| compound | theory | remark | dissociation energy D_0 [eV] |
|---|---|---|---|
| gas-phase dissociation Si(OH)2(OEt)2⁺ → Si(OH)(OEt)2⁺ + OH | ωB97M-V//ωB97X-D3(BJ) | not checked against measurements | 2.37 |